Computed values

Within HSE06, Sn2GeS3 (Pnma) is found to have a calculated least direct gap of 1.48 eV and a calculated band gap with spin-orbit coupling of 1.24 eV.